Calculated properties

At the rev-vdW-DF2 level, a parallel-aligned GaS homobilayer halfway along the AbbA BccB to AbbA CaaC switching pathway (stacking listed bottom to top, anions in uppercase, under an out-of-plane electric field D/ε0, positive pointing up, fixed atomic positions) (remark: not checked against measurements) shows an energy relative to AbbA BccB stacking at -2 V/nm of 13.52 meV per unit cell, an energy relative to AbbA BccB stacking at -1 V/nm of 13.44 meV per unit cell, an energy relative to AbbA BccB stacking at -0.4 V/nm of 13.39 meV per unit cell, an energy relative to AbbA BccB stacking at 0 V/nm of 13.35 meV per unit cell, an energy relative to AbbA BccB stacking at 0.4 V/nm of 13.31 meV per unit cell and an energy relative to AbbA BccB stacking at 1 V/nm of 13.24 meV per unit cell.